Simulation summary

CF2 adsorbed on OH-terminated amorphous Al2O3 (7.2 OH nm⁻²), non-dissociative adsorption, θ = 0.90 nm⁻² by rev-vdW-DF2//r²SCAN+rVV10 (remark: not checked against measurements; one small patch, and a learned potential made the glass; the surface is metastable, as it has a lower form; at best metastable, as a reacted form is lower in r2SCAN+rVV10; a bond of the surface opens) -> E_slab+ads − E_slab − E_ads,free -1.16 eV
SiHCl3/β-Si3N4(0001) adsorption system with site densities of 6.0 per nm² for NH2 and 6.0 per nm² for NH, non-dissociative adsorption, θ = 0.67 nm⁻² by r²SCAN+rVV10 (remark: not checked against measurements) -> E_slab+ads − E_slab − E_ads,free -0.63 eV
ClF3 adsorbed on the α-quartz SiO2 (0001) surface (9.7 geminal silanols nm⁻²), non-dissociative adsorption, θ = 0.70 nm⁻² by r²SCAN+rVV10 (remark: this method missed its lab check) -> E_slab+ads − E_slab − E_ads,free -0.50 eV
acetic acid adsorbed on Si(110), with one H on each top Si atom, non-dissociative adsorption, θ = 0.80 nm⁻² by RPBE-D3//r²SCAN+rVV10 (remark: not checked against measurements; at best metastable, as a reacted form is lower in r2SCAN+rVV10) -> E_slab+ads − E_slab − E_ads,free -0.22 eV
HfCl4 adsorbed on fluorinated monoclinic HfO2(-111), with 18.3 F per nm², coverage 0.76 per nm², intact by RPA+rSE@PBEsol//r²SCAN+rVV10 (remark: not checked against measurements; partly dissociated, with a bond stretched by over 18%; the surface is metastable, as it has a lower form; a bond of the surface opens) -> E_slab+ads − E_slab − E_ads,free -1.12 eV
RuCp2 adsorbed on bare TiN(111), ending in Ti, non-dissociative adsorption, θ = 1.08 nm⁻² by rev-vdW-DF2 (remark: the same calculation in r2SCAN+rVV10 missed its lab check; partly dissociated, with a bond stretched by over 18%; at best metastable, as a reacted form is lower in r2SCAN+rVV10) -> E_slab+ads − E_slab − E_ads,free -4.45 eV
O2 adsorbed on Ru(10-15) precovered with 5.9 C2H5 per nm², 1.35 nm² cell by RPBE//rev-vdW-DF2 (remark: the same calculation in rev-vdW-DF2 missed its lab check on clean surfaces; it may split as it lands; the layer has a lower arrangement that the search missed; the search may have missed a lower arrangement of the layer) -> chemisorption or physisorption energy (negative if bound) -0.96 eV
single-atom F adsorbate on the Rh(211) facet by optB88-vdW//rev-vdW-DF2 (remark: the same calculation in rev-vdW-DF2 missed its lab check) -> chemisorption or physisorption energy (negative if bound) -4.28 eV, formation energy with HF(g) and H2(g) as reference states -0.49 eV
Al(CH3)3 on Ge(111) with every top-layer Ge atom capped by one Cl, non-dissociative adsorption, θ = 0.80 nm⁻² by rev-vdW-DF2//r²SCAN+rVV10 (remark: not checked against measurements; counts from the monomer, though the vapour can be largely dimers) -> E_slab+ads − E_slab − E_ads,free -0.33 eV
MoO2(acac)2 adsorbed on Mo(110) precovered with 11.4 Si per nm², 1.75 nm² cell, acac: acetylacetonate by RPBE//rev-vdW-DF2 (remark: the same calculation in rev-vdW-DF2 missed its lab check on clean surfaces) -> chemisorption or physisorption energy (negative if bound) -1.62 eV
SiMe3(NHSiMe3) adsorbed on Si0.5Ge0.5(100)-(2×1), with one H on each dimer atom, non-dissociative adsorption, θ = 0.82 nm⁻² by rev-vdW-DF2//r²SCAN+rVV10 (remark: not checked against measurements; one random arrangement of the alloy) -> E_slab+ads − E_slab − E_ads,free -0.49 eV
SiMe2(NMe2)2 adsorbed on bare AlN(10-10), non-dissociative adsorption, θ = 1.08 nm⁻² by r²SCAN+rVV10 (remark: not checked against measurements; at best metastable, as a reacted form is lower in r2SCAN+rVV10) -> E_slab+ads − E_slab − E_ads,free -2.61 eV
N2H4 over chlorinated rutile TiO2(110) bearing Cl at 2.6 nm⁻² in terminal and 2.6 nm⁻² in bridging sites, non-dissociative adsorption, θ = 0.87 nm⁻² by RPBE-D3//r²SCAN+rVV10 (remark: not checked against measurements; depends on the slab's thickness) -> E_slab+ads − E_slab − E_ads,free -1.91 eV
hydroxylated monoclinic ZrO2(001) (7.5 bridging OH per nm²) with adsorbed TiCl4, non-dissociative adsorption, θ = 0.93 nm⁻² by RPBE-D3//r²SCAN+rVV10 (remark: not checked against measurements; at best metastable, as a reacted form is lower in r2SCAN+rVV10) -> E_slab+ads − E_slab − E_ads,free -1.54 eV
HfI4 on clean RuAl(110), non-dissociative adsorption, θ = 1.00 nm⁻² by vdW-DF2 (remark: the same calculation in r2SCAN+rVV10 missed its lab check; partly dissociated, with a bond stretched by over 18%) -> E_slab+ads − E_slab − E_ads,free -2.58 eV
Cl atom adsorbed on the Ni/Si-terminated (111) surface of NiSi by RPBE//rev-vdW-DF2 (remark: the same calculation in rev-vdW-DF2 missed its lab check) -> chemisorption or physisorption energy (negative if bound) -3.45 eV, formation energy with HCl(g) and H2(g) as reference states -1.25 eV
MoOCl4 on Si-terminated tetragonal MoSi2(112) with 16.9 preadsorbed Si atoms/nm², slab cell with a surface area of 1.24 nm² by rev-vdW-DF2 (remark: this method missed its lab check on clean surfaces; the surface itself rearranges; the layer rearranges into a lower form than its reference; the layer has a lower arrangement that the search missed) -> chemisorption or physisorption energy (negative if bound) -2.70 eV
cyclo[CH(SiCl3)CHCHCHCH] adsorbed on Sc/Si-terminated ScSi(010) (axes c < a < b) by rev-vdW-DF2 (remark: this method missed its lab check; some starts fell apart, so it may be short-lived) -> chemisorption or physisorption energy (negative if bound) -1.88 eV, energy of formation from HCl(g), SiH4(g), CH4(g) and H2(g) 1.56 eV
adsorbed H2 on bare Pt(111), non-dissociative adsorption, θ = 0.94 nm⁻² by rev-vdW-DF2 (remark: the same calculation in r2SCAN+rVV10 missed its lab check; at best metastable, as a reacted form is lower in r2SCAN+rVV10) -> E_slab+ads − E_slab − E_ads,free -0.06 eV